1. F-43m GaN(110) on Fm-3m BaF2(110): r2SCAN+rVV10 with HSE06 band edges Ev(GaN) - Ev(BaF2) 5.02 eV, Ec(GaN) - Ec(BaF2) -0.811 eV